r2SCAN+rVV10 gives Nd2Te5 [Cmcm] an intensity reflection coefficient at 450 nm of 34 %, an intensity reflection coefficient at 550 nm of 25 %, an intensity reflection coefficient at 633 nm of 52 % and an intensity reflection coefficient at 650 nm of 55 %.